Calculated properties

Within r2SCAN+rVV10, one CO molecule in Si₄O₅N₂ with an amorphous structure (at one cell's bottleneck, in a ring of 6 Si, 1 N and 5 O atoms, centred 1.98 Å from the nearest atom of the undisturbed glass, closest contact C to O 2.39 Å) (remark: not checked against measurements; a learned potential made the glass; for the intact gas, which may also react with the glass; a lower site may be missing) is found to have a diffusion barrier (highest point on the lowest-barrier path through the glass, relative to the lowest-energy site) of 1.83 eV.
Within r2SCAN+rVV10, H₂ on clean Ru(0001) (coverage 0.99 per nm², intact) (remark: this method missed its lab check; partly dissociated, with a bond stretched by over 18%; at best metastable, as a reacted form is lower in r2SCAN+rVV10) is found to have an adsorbate binding energy Eb (more negative = stronger binding) of -0.68 eV.
An O atom (bonded to 1 In, 1 Ga and 2 Zn at 1.93 to 2.26 Å) in a-InGaZnO₄ obtained at a quenching rate of 3 K ps⁻¹ (defect-free, quenched sample 2) was studied in r2SCAN with semicore states (remark: such values missed their lab check; a learned potential made the glass), where its ¹⁷O quadrupolar coupling constant C_Q equals 1.67 MHz.
the reaction SiFCH3* → SiCH3* + F* on Si-terminated tetragonal WSi2(112) was studied in r2SCAN+rVV10//rev-vdW-DF2 (remark: the same calculation in rev-vdW-DF2 missed its lab check; the surface itself rearranges), where its activation barrier relative to the adsorbed reactant equals 0.80 eV.
A substitutional chlorine impurity at the oxygen site (ClO) in wurtzite beryllium oxide (charge +1, no free-carrier scattering, 1e20 defects/cm³, 300 K, relaxation-time approximation) was studied in HSE06 (partly with r2SCAN force constants) + T-matrix and Boltzmann transport (remark: the same calculation in r2SCAN missed its lab check on dopants that give free carriers; the defect's scattering is probably a little low), where its 50% accumulation frequency of the lattice thermal conductivity equals 8.2 THz and its phonon mean free path at 50% cumulative thermal conductivity equals 59 nm.
Within HSE06-D3//r2SCAN+rVV10, BCl3 adsorbed on β-Si3N4(0001) with 6.0 OH and 6.0 NH per nm² (coverage 0.67 per nm², intact) (remark: not checked against measurements; the surface is metastable, as it has a lower form; a bond of the surface opens) is found to have an adsorbate binding energy Eb (more negative = stronger binding) of -1.18 eV.
Within ωB97M-V/SMD//B3LYP-D4 with no outer waters, aqueous C6H20N4²⁺ (singlet, protonated at amine N ×2; ligand, in any protonation state: triethylenetetramine) is found to have a charge of the most negative donor atom in the intrinsic atomic orbital basis of -0.68 e and a max q_IAO(H) of 0.378 e.
Within HSE06 on r2SCAN geometries, bulk GaAs (F-43m) in which Si substitutes for 6.25% of the Ga (N_Si = 1.4×10²¹ cm⁻³) (periodic array of neutral dopants, at the undoped r2SCAN lattice, no spin-orbit coupling) (remark: this method missed its lab check) is found to have a Moss–Burstein shift from rigid-band filling of the pure host to the same electron concentration of 0.907 eV, an optical effective mass of the undoped host in the rigid-band approximation at the same electron concentration of 0.235 m0 and a bare plasma energy for the same number of electrons in the rigid bands of the undoped host of 2.84 eV.
CH₃CH(CH₂)CH₃-covered Al/Ni-terminated NiAl(110) (0.94 nm² cell) was studied in rev-vdW-DF2 (remark: not checked against measurements; the surface itself rearranges; a forced packing, past saturation), where its average formation energy per adsorbate at a coverage of 6.4 nm⁻², relative to gas-phase CH₄ and H₂ equals 3.43 eV.
Al-terminated CsCl-type RuAl(100) with one adsorbed Cl atom per cell (142 Å² surface cell) was studied in r²SCAN, where its average interfacial Al-Cl bond length (added atoms to substrate) equals 2.21 angstrom.
Interstitial Fe in alpha-quartz SiO2 in P3221 (charge +2, spin 2, about C1 symmetry, nucleus: O with 2 Si at 1.67 Å and 1 Fe at 2.01 Å, 2.01 Å from the atom with the most spin, mean of 2 alike) was studied in PBEsol on HSE06 geometries, where its ¹⁷O isotropic hyperfine coupling constant equals -6.57 MHz, its axial component of the ¹⁷O hyperfine tensor, (A∥ − A_iso)/2 equals -1.78 MHz, its ¹⁷O quadrupolar coupling constant CQ equals -4.16 MHz and its Voronoi atomic spin population ρ equals 0.077 electrons.
Within HSE, wurtzite GaN with Mg on 4.17% of the cation sites and Sn on 4.17% of the cation sites (stress-free, one quasi-random Ga44Mg2Sn2N48 cell, single domain) (remark: not checked against measurements) is found to have an elastic constant C11 of 353 GPa, an elastic constant C12 of 130 GPa, an elastic constant C13 of 96 GPa, an elastic constant C33 of 380 GPa and an elastic constant C44 of 96 GPa.
Within r2SCAN (VASP), one Si atom replacing one C atom at the (0001)-plane stacking fault SF(4,1) in silicon carbide in P6₃mc (4H polytype, Zhdanov numbers counted towards the Si face, charge 0, relative to its cubic site in the bulk) (remark: not checked against measurements) is found to have a site energy at 0.3 Å from the fault center toward the anion face (cubic stacking) of 0.022 eV, an E_seg (cubic stacking, 2.2 Å from the fault midplane toward the cation face) of -0.005 eV, a site energy at 2.8 Å from the fault center toward the anion face (cubic stacking) of 0.010 eV, a site energy at 4.7 Å from the fault center toward the cation face (hexagonal stacking) of 0.007 eV and a relative defect energy ΔE at a hexagonal (h) site 10.4 Å from the fault mid-plane towards the anion-polar face of 0.030 eV.
Within detailed balance with unit sticking on r2SCAN+rVV10//rev-vdW-DF2, C₆H₆ on Ni(111) (remark: the same calculation in rev-vdW-DF2 missed its lab check on binding energies) is found to have a log10(kd/s⁻¹) for desorption at 200 °C of -3.1, a log10(kd/s⁻¹) for desorption at 300 °C of 0.4 and a log10(kd/s⁻¹) for desorption at 400 °C of 2.8.
antipolar orthorhombic Pbca Hf₀.₅Zr₀.₅O₂ with a tin cation fraction of 18.8% (stress-free, one quasi-random Hf13Zr13Sn6O64 cell) was studied in r2SCAN+rVV10, where its effective CN of Sn equals 6.8, its average bond length lav of Sn equals 2.130 angstrom, its effective CN of Hf equals 6.9, its average bond length lav of Hf equals 2.135 angstrom, its effective CN of Zr equals 6.8 and its average bond length lav of Zr equals 2.148 angstrom.
CH₂CH(CH)O on Mo(321) was studied in rev-vdW-DF2, where its Bader net charge Q_ads equals -1.75 e, its adsorption-induced work function change at a coverage of one adsorbate per 1.11 nm² equals -0.33 eV and its highest harmonic wavenumber of the adsorbate equals 2946 cm-1.
Within PBEsol ΔSCF on HSE06 geometries, a Ga atom (bonded to 3 N at 1.92 to 1.98 Å; 1.8 Å from the defect's centre; 0.8 Å into the GaN from the interface at the Ga face (0001) of GaN) at an N vacancy (charge 0; spin moment 1 μB; 1.4 Å into the GaN from the interface at the Ga face (0001) of GaN) in a stack of Si₃N₄ on polar GaN surfaces (remark: atoms' shifts narrowly missed their lab check; one small model of the interface; the mean of any spin-split line; includes a move of the unpaired electrons, which photoemission may not show) is found to have a Ga 2p binding energy shift with respect to the same atom without the defect of 0.00 eV.
Within HSE, substitutional N on the O site in amorphous In-Zn-O (In:Zn = 1:3) (mean over sites) (remark: a learned potential made the glass; not checked against measurements, and a related check on crystals missed; a single hole may be bound too weakly) is found to have a donor ionization energy (1+/0) of 0.54 eV, a (0/1−) CTL below the CBM of 0.72 eV, a (1+/0) CTL above the VBM of 1.52 eV and an acceptor ionization energy (0/1−) of 1.34 eV.
the gas-phase dissociative electron attachment e⁻ + GaCpCl2 → GaCpCl + Cl⁻ was studied in r2SCAN-D4//ωB97X-D3(BJ) (remark: not checked against measurements), where its thermodynamic energy threshold E_thr at 0 K equals 0.56 eV.
the gas-phase formation of Sc(OOH)Cl₂ and HCl from ScCl₃ and H₂O₂ by protonolysis was studied in CCSD(T)//ωB97X-D3(BJ) (remark: the same calculation in ωB97M-V missed its lab check on transition metals' reaction enthalpies), where its H(products) − H(reactants) at 298 K equals -20.9 kJ mol⁻¹.
Within r²SCAN, interstitial molecular O₂ in amorphous indium gallium oxide (In:Ga = 1:2) (Fermi level at the conduction band minimum, against O2 gas) (remark: a learned potential made the glass; not checked against measurements, and a related check on crystals missed; without dispersion) is found to have a standard deviation among sites neighboring voids of the formation energy of the defect with charge 0 of 0.30 eV, a standard deviation among sites neighboring voids of the formation energy of the defect with charge -1 of 0.22 eV and a standard deviation among sites neighboring voids of the formation energy of the defect with charge -2 of 0.29 eV.
polar orthorhombic (Pca21) HfO2 with Ce on 12.5% of the cation sites, with the dopants filling adjacent cation planes in turn, normal to the polar phase's a axis (stress-free, Hf28Ce4O64 cell) was studied in LDA (remark: not checked against measurements), where its orientationally averaged ε∞ equals 5.53.
Within r2SCAN+rVV10 with HSE06 band edges, interstitial W in In3AlAs4 in P-43m (an ordered alloy, in the growth that favours it most, with chemical potentials relative to the elements of 0 eV for W) (remark: a lower state may be missing; an unsure finite-size correction; not checked against measurements) is found to have a formation energy in the +4 charge state with the Fermi level at the valence band maximum of 3.43 eV.
Within LAK on r2SCAN geometries, an O atom (bonded to 2 In, 1 Ga and 1 Zn at 1.89 to 2.28 Å) in amorphous In-Ga-Zn oxide (In:Ga:Zn = 5:1:6) (defect-free, quenched sample 3) (remark: such values missed their lab check; a learned potential made the glass) is found to have a ¹⁷O quadrupolar coupling constant C_Q of 2.93 MHz.